DFT results

At the EAM (force field) level, AlMoNiW (space group F-43m) shows a bulk modulus B0 of 144 GPa. According to r²SCAN, PtCu (space group P4/mmm) (at 6 GPa) has a calculated bandgap energy of 0.00 eV.